amorphous InGaO_x (In/Ga = 3/1), O atom (bonded to 2 In and 2 Ga; to 1 In and 2 Ga without the defect; 3.50 Å from the defect) at an O vacancy (charge +2; the missing O was bonded to 1 In and 2 Ga; nearest metals Ga at 2.0 Å, Ga at 2.1 Å, In at 2.2 Å, Ga at 3.2 Å and In at 3.2 Å) | r²SCAN (remark: such values missed their lab check; a learned potential made the glass) | ¹⁷O NMR quadrupolar coupling parameter C_Q -2.74 MHz | EFG asymmetry parameter η 0.35
amorphous InZnO_x (In/Zn = 2/1), O atom (neighbours Zn at 1.92 Å (which has 4 O), In at 2.04 Å (5 O), In at 2.09 Å (5 O); 3.88 Å from the defect) at an O vacancy holding one H (charge +1; as H on metal; the missing O was bonded to 3 In and 1 Zn; nearest metals Zn at 2.2 Å, In at 2.2 Å, In at 2.3 Å, In at 2.3 Å and Zn at 3.4 Å) | LAK on r²SCAN geometries (remark: such values missed their lab check; a learned potential made the glass) | ¹⁷O NMR quadrupolar coupling parameter C_Q 4.92 MHz | EFG asymmetry parameter η 0.60
amorphous InGaO_x (In/Ga = 1/1), O atom (bonded to 1 In and 2 Ga; 3.16 Å from the defect) at an O vacancy (charge 0; the missing O was bonded to 2 In and 1 Ga; nearest metals In at 1.8 Å, In at 2.3 Å, Ga at 3.0 Å, Ga at 3.1 Å and Ga at 3.3 Å) | r²SCAN (remark: such values missed their lab check; a learned potential made the glass) | ¹⁷O NMR quadrupolar coupling parameter C_Q 6.15 MHz | EFG asymmetry parameter η 0.36
a-InGaZnO4 (cooling rate 3 K/ps), O atom (neighbours Ga at 1.83 Å (which has 4 O), Zn at 1.89 Å (4 O), Ga at 2.00 Å (4 O), In at 2.65 Å (6 O); 2.06 Å from the defect) at an O vacancy (charge +2; the missing O was bonded to 2 Ga and 1 Zn; nearest metals Ga at 1.9 Å, Zn at 1.9 Å, Ga at 2.0 Å, Zn at 3.2 Å and Zn at 3.3 Å) | LAK on r²SCAN geometries (remark: such values missed their lab check; a learned potential made the glass) | ¹⁷O NMR quadrupolar coupling parameter C_Q 4.42 MHz | EFG asymmetry parameter η 0.63
amorphous oxide with a metal composition of In:Ga:Zn = 5:1:3, O atom (bonded to 3 In; to 3 In and 1 Zn without the defect; 1.67 Å from the defect) at interstitial H (charge +1; as a hydroxyl; nearest metals Zn at 2.2 Å, Ga at 2.4 Å, In at 2.5 Å, In at 2.8 Å and In at 2.9 Å) | HSE06 on r²SCAN geometries (remark: such values missed their lab check; a learned potential made the glass) | ¹⁷O NMR quadrupolar coupling parameter C_Q 4.00 MHz
amorphous oxide with a metal composition of In:Ga:Zn = 4:1:1, O atom (neighbours In at 2.17 Å (which has 6 O), In at 2.20 Å (6 O), In at 2.35 Å (6 O), In at 2.36 Å (5 O); 3.47 Å from the defect) at an O vacancy holding one H (charge -1; as H on metal; the missing O was bonded to 4 In; nearest metals In at 1.8 Å, In at 2.0 Å, In at 2.6 Å, In at 2.8 Å and In at 3.4 Å) | LAK on r²SCAN geometries (remark: such values missed their lab check; a learned potential made the glass; it may ionize in a larger cell; metals trap two of the electrons, and in HSE06 such forms are almost never as stable as charge +1) | ¹⁷O NMR quadrupolar coupling parameter C_Q 2.05 MHz | EFG asymmetry parameter η 0.75
amorphous InGaO_x (In/Ga = 1/2), O atom (bonded to 1 In and 3 Ga; 3.93 Å from the defect) at interstitial H (charge +1; as a hydroxyl; nearest metals Ga at 2.5 Å, Ga at 2.6 Å, In at 2.7 Å, Ga at 2.7 Å and In at 2.9 Å) | r²SCAN (remark: such values missed their lab check; a learned potential made the glass; includes a lasting rearrangement of the glass) | ¹⁷O NMR quadrupolar coupling parameter C_Q 3.52 MHz | EFG asymmetry parameter η 0.64
amorphous In-Ga-Zn oxide (In:Ga:Zn = 10:1:1), O atom (bonded to 3 In at 2.01 to 2.17 Å), defect-free, quenched sample 3 | HSE06 on r²SCAN geometries (remark: such values missed their lab check; a learned potential made the glass) | ¹⁷O NMR quadrupolar coupling parameter C_Q 5.62 MHz